{"compound": "diffusion of the pair of substitutional S and a vacancy on Ni sites along the coincidence interface of NiAl(110) with two sheets of graphene", "system": "graphene strained by 0.8% and -1.2% to fit a 9:20 surface-cell match at 30° rotation", "method": "r²SCAN+rVV10", "remark": "the same calculation in r2SCAN missed its lab check; an idealized interface", "energy change on moving the defect from bulk NiAl to the boundary (negative if energetically favourable) [eV]": -2.94}
{"compound": "gaseous Mo(CO)(PF3)", "system": "name: carbonyl(trifluorophosphine)molybdenum", "method": "binary-encounter-Bethe (BEB) theory on G0W0 levels//ωB97X-D3(BJ)", "remark": "not checked against measurements; a ground state's spin is unsure", "total electron impact ionisation cross-section at 8 eV [Å²]": 0.121, "total electron impact ionisation cross-section at 10 eV [Å²]": 1.18, "total electron impact ionisation cross-section at 12 eV [Å²]": 2.22, "total electron impact ionisation cross-section at 15 eV [Å²]": 3.67, "total electron impact ionisation cross-section at 20 eV [Å²]": 6.62, "total electron impact ionisation cross-section at 30 eV [Å²]": 11.1}
{"compound": "amorphous InGaZnO4 with a low mass density of 5.53 g cm⁻³", "system": "O atom (bonded to 1 In, 1 Ga and 1 Zn; to 2 In and 1 Zn without the defect; 3.59 Å from the defect) at an O vacancy holding one H (charge -1; as H on metal; the missing O was bonded to 3 In and 1 Zn; nearest metals Zn at 2.1 Å, In at 2.3 Å, In at 2.5 Å, In at 2.5 Å and In at 2.8 Å)", "method": "LAK on r²SCAN geometries", "remark": "such values missed their lab check; a learned potential made the glass; it may ionize in a larger cell; metals trap two of the electrons, and in HSE06 such forms are almost never as stable as charge +1", "¹⁷O QCC (C_Q) [MHz]": 3.29}
{"compound": "rutile SnO2", "space_group": "P42/mnm", "system": "Ca on Sn's site, charge +1, spin 3/2, about Cs symmetry, nucleus: Ca with 6 O at 2.16 to 2.36 Å, part of the defect, 2.29 Å from the atom with the most spin", "method": "hybrid DFT (HSE06)", "remark": "the ground state is unsure; the isotropic part lacks core polarization", "isotropic hyperfine coupling constant a_iso of ⁴³Ca [MHz]": 2.94, "anisotropic ⁴³Ca hyperfine constant b (A∥ = a + 2b) [MHz]": -0.09}
{"compound": "interstitial H near the interface of SiO2 on relaxed Si0.75Ge0.25(001)", "system": "8.6 Å into the Si0.75Ge0.25 from interface 1, bonded to 2 Si at charge +1, bonded to 1 Si at charge -1, Fermi level at the VBM of Si0.75Ge0.25, against H2 molecules", "method": "hybrid DFT (HSE06)", "remark": "one site in one model; not checked against measurements", "defect formation energy in charge state +1 [eV]": 1.00, "defect formation energy in charge state 0 [eV]": 1.75}
{"compound": "SiH3CH3 adsorbed on Si-terminated TaSi2(10-12) precovered with 6.5 I per nm²", "system": "1.53 nm² cell", "method": "rev-vdW-DF2", "remark": "the surface itself rearranges; an adsorbed state may be short-lived", "intra-adsorbate C–H bond length [Å]": 1.10, "intra-adsorbate C–Si bond length [Å]": 1.88, "longest Si-H bond length in the adsorbate [Å]": 1.50}
{"compound": "untwisted (0°) bilayer of MgCl2 atop PtS2 with the stacking sequence AbC AbC", "system": "stacking listed bottom to top, anions in uppercase, layers strained to a common in-plane lattice constant", "method": "rev-vdW-DF2", "remark": "not checked against measurements", "vertical distance between the nearest atomic planes of adjacent layers [Å]": 3.041, "potential step (top vacuum minus bottom vacuum) [mV]": 230.8, "in-plane rigid-layer mode frequency [1/cm]": 19.9, "wavenumber of the rigid-layer breathing mode [1/cm]": 35.5}
{"compound": "amorphous In-Zn mixed oxide with a molar In-to-Zn ratio of 1:2", "system": "In atom (bonded to 5 O at 2.07 to 2.35 Å), defect-free, melt-quenched sample 4", "method": "HSE06 on r²SCAN geometries", "remark": "such values missed their lab check, which had only other elements; a learned potential made the glass", "¹¹⁵In C_Q [MHz]": 239}
{"compound": "the aqueous cleavage of the Si-Ge bond of Si(GeH3)(OH)2-GeH3 (a cluster model of SiGe) by HF", "system": "2 further explicit waters, etchant at 1 mol/L, associative path", "method": "LC-ωPBE-D3(BJ)/SMD//B3LYP-D4", "remark": "this method missed its lab check", "ΔG of the reactant complex vs. separated reactants (25 °C) [kJ mol⁻¹]": 21.2, "Gibbs free energy of the first transition state (Si-F bond formation and 2 H transfers) relative to the separated reactants at 25 °C [kJ mol⁻¹]": 65.0, "free energy of intermediate 1 (adduct) at 25 °C with respect to the separated reactants [kJ mol⁻¹]": 58.2, "G(TS2) − G(separated reactants) for the Si–Ge bond-breaking step at 25 °C [kJ mol⁻¹]": 86.8, "Gibbs free energy of the second intermediate (bond cleaved, new group on the central atom) relative to the separated reactants at 25 °C [kJ mol⁻¹]": 79.6, "free energy of the product complex with respect to the isolated reactants at 25 °C [kJ mol⁻¹]": -86.7}
{"compound": "hydroxylated (-111) surface of monoclinic HfO2 with 2.3 terminal OH/nm² and 2.3 bridging OH/nm²", "system": "band of the bend of OH bonded to Al and Hf (mixed with the Al-C stretch of CH2 bonded to Al and C; the lower in wavenumber of 2 such; one mode per cell) at the reacting site after the step O-H* + AlEt3 → O-AlEt2* + C2H6, cell covering 1.3 square nanometres", "method": "rev-vdW-DF2", "remark": "such values missed their lab check in r2SCAN+rVV10; the product may have lower forms", "ν̃_harm [1/cm]": 567}
{"compound": "TiB2", "space_group": "P6/mmm", "system": "Ge solute, chemical potentials bounded by the elemental phases or spontaneous vacancy formation, competing compounds not considered", "method": "PBEsol on r²SCAN geometries", "remark": "the same calculation in r2SCAN missed its lab check; may not be converged with the cell's size; this route is in doubt", "equilibrium E_a for Ti-vacancy-assisted diffusion from the ground-state site, Ti-rich [eV]": 14.40, "equilibrium activation energy Q for diffusion via Ti vacancies in the B-rich limit, measured from its lowest-energy site [eV]": 6.51}
{"compound": "bare θ-TaN(0001), ending in Ta", "system": "O atom (in C2H5O; bonded to C, and to 3 Ta of the surface) of reacted EtOH (split into C2H5O (on Ta) and H (on Ta)), adsorbed at a surface density of 1.12 × 10¹⁴ per cm²", "method": "r²SCAN on r²SCAN+rVV10 geometries", "remark": "the surface is metastable, as it has a lower form; other products may be lower", "Bader charge on O in the ground state [e]": -1.23, "net Bader charge of the core-ionized oxygen atom, core-hole charge included [e]": -0.77, "ΔN_Bader of the adsorbate (core-hole state minus ground state, overestimates charge transfer)": 0.43}
{"compound": "ZnO", "system": "Pb_Zn, total spin moment of 0 μB in the +2 charge state and 1 μB in the +1 charge state", "method": "hybrid DFT (HSE06)", "remark": "such values missed their lab check", "Franck–Condon shift d_FC in charge state +2, from the geometry of charge state +1 [eV]": 0.89, "HR factor, q = +2, starting at the q = +1 geometry": 18, "effective phonon frequency ħΩ for charge state +2 in the +2/+1 configuration coordinate diagram [meV]": 46, "Franck–Condon shift d_FC in charge state +1, from the geometry of charge state +2 [eV]": 0.84, "HR factor, q = +1, starting at the q = +2 geometry": 19, "effective phonon frequency ħΩ for charge state +1 in the +2/+1 configuration coordinate diagram [meV]": 40}
{"compound": "the reaction NiCp(NO)* → Ni(cyclo[CCHCHCHCH])(NO)* + H* on Ni-terminated δ-Ni2Si(100) (axes b < a < c) precovered with 7.6 H per nm²", "system": "1.05 nm² cell", "method": "harmonic transition-state theory on RPBE//rev-vdW-DF2", "remark": "the layer rearranges into a higher form than its reference, and a lower one may exist; the barrier may be too high, as the path starts above the reactants' lowest state; may be too fast, as any rise to the separated fragments isn't counted", "log₁₀ of the forward rate constant k_f (s⁻¹) at 200 °C": -1.2, "log₁₀ of the forward rate constant k_f (s⁻¹) at 300 °C": 1.4, "log₁₀ of the forward rate constant k_f (s⁻¹) at 400 °C": 3.3}
{"compound": "O elimination from adsorbed CO2 to adsorbed CO on Si-terminated NiSi2(111) already carrying 7.8 CO/nm²", "system": "1.15 nm² of surface per periodic cell", "method": "rev-vdW-DF2", "remark": "this method missed its lab check on clean surfaces' barriers; the layer has a lower arrangement that the search missed; the barrier may be too high, as the path starts above the reactants' lowest state; the surface itself rearranges; the layer rearranges into a higher form than its reference, and a lower one may exist; the layer is metastable", "ΔE_a,app (covered − clean), with gas-phase reference states [eV]": 0.06}
{"compound": "bare TiN (100) substrate", "system": "surface Ti atom (bonded to 5 N, and to C of the adsorbate; 0.1 Å above the adsorbate-free surface's top heavy atom; one of 2 alike) beside the adsorbed product of the step ZnEt* → Zn* + Et* (earlier: ZnEt2 dissociates at its bond to Et), adsorbed at a surface density of 0.86 × 10¹⁴ per cm²", "method": "RPBE ΔSCF on r²SCAN+rVV10 geometries", "remark": "its lab check passed, but had no case like this; its calibration, in a metal, may not carry over; the product may have lower forms", "Ti 2p3/2 binding energy (referenced to the Fermi level, calibrated to one measured line) [eV]": 455.04}
{"compound": "Ir(111), with a quarter layer of O in fcc hollows (2×2)", "system": "Cl atom (bonded to Mo, and to Ir of the surface; Cl-Mo 2.54 Å, Cl-surface Ir 2.41 Å) of intact adsorbed MoOCl4, coverage 0.98 per nm²", "method": "r²SCAN ΔSCF on r²SCAN+rVV10 geometries", "remark": "its lab check passed, but had no case like this; at best metastable, as a reacted form is lower", "Cl 2p3/2 binding energy (referenced to the Fermi level, calibrated to one measured line) [eV]": 198.09}
{"compound": "splitting of Mo(C6H6)(CO)3* into Mo(CO)3* and C6H6* on the (110) face of molybdenum with preadsorbed hydrogen at 11.4 × 10¹⁴ cm⁻²", "system": "1.75 nm² of surface per periodic cell", "method": "rev-vdW-DF2", "remark": "this method missed its lab check on clean surfaces' barriers; the surface itself rearranges; only an estimate, as no saddle converged; the clean surface's value is doubtful", "ΔE_a,app (covered − clean), with gas-phase reference states [eV]": 4.04}
{"compound": "amorphous phase of In-Ga-Zn-O with 1:1:4 cation stoichiometry", "system": "Zn atom (bonded to 4 O; to 5 O without the defect; 2.45 Å from the defect) at an O vacancy with one H 4.2 Å away (charge -1; as H on metal; the missing O was bonded to 1 In and 3 Zn; the metals nearest to the vacant site are Ga at 1.5 Å, In at 1.8 Å, Zn at 2.5 Å, Zn at 2.6 Å and Zn at 3.3 Å)", "method": "HSE06 on r²SCAN geometries", "remark": "such values missed their lab check; a learned potential made the glass; metals trap two of the electrons, and in HSE06 such forms are almost never as stable as charge +1", "C_Q(⁶⁷Zn) [MHz]": 29.5}
{"compound": "ZrHfO4", "space_group": "P-1", "system": "Si_Hf, ordered phase of the alloy", "method": "DFT (r2SCAN)", "remark": "this charge state isn't settled", "nearest-neighbour Si–O distance, charge state +4 [Å]": 1.68, "Δr(Si) from the lattice site, q = +4 [Å]": 0.58}
{"compound": "Si3N4 with an overlayer of SiO2", "system": "O vacancy (charge +2; 5.1 Å into the amorphous SiO2 from the interface; nearest its centre are O at 2.2 Å, O at 2.4 Å and Si at 2.5 Å) in a stack", "method": "PBEsol on HSE06 geometries", "remark": "atoms' shifts narrowly missed their lab check; one small model of the interface", "defect-induced initial-state ΔE_B(O 1s) for one atom at a distance of 3.7 Å from the defect center [eV]": 0.77, "defect-induced initial-state ΔE_B(Si 2p) for one atom at a distance of 3.8 Å from the defect center [eV]": 1.99, "defect-induced initial-state ΔE_B(O 1s) for one atom at a distance of 3.8 Å from the defect center [eV]": 0.99, "defect-induced initial-state ΔE_B(O 1s) for one atom at a distance of 4.0 Å from the defect center [eV]": 0.92, "defect-induced initial-state ΔE_B(Si 2p) for one atom at a distance of 4.1 Å from the defect center [eV]": 1.35}
{"compound": "AlP", "space_group": "F-43m", "system": "under uniaxial tension along [110], all other stress components relaxed", "method": "DFT (r2SCAN)", "remark": "not checked against measurements", "engineering tensile strain at peak stress [%]": 27.5}
{"compound": "uncoated AlN(10-10) substrate", "system": "ordered monolayer of the alcohol C10H5F17O (R-OH → RO* + H*, R = 1H,1H,2H,2H-perfluorodecyl, H* on a surface anion), 2.16 molecules per square nanometre, with 1 in the computational cell", "method": "rev-vdW-DF2", "remark": "this kind of calculation missed its lab check", "coating thickness t (highest atom of the surface before coating to highest atom of the monolayer, H ignored) [Å]": 9.3}
{"compound": "amorphous In-Ga mixed oxide with a molar In-to-Ga ratio of 1:1", "system": "O atom (bonded to 1 In and 2 Ga; 2.48 Å from the defect) at an O vacancy (charge 0; the missing O was bonded to 3 In and 1 Ga; nearest metals In at 1.7 Å, Ga at 1.8 Å, In at 2.2 Å, In at 2.6 Å and Ga at 3.0 Å)", "method": "HSE06 on r²SCAN geometries", "remark": "such values missed their lab check; a learned potential made the glass", "¹⁷O QCC (C_Q) [MHz]": 5.95}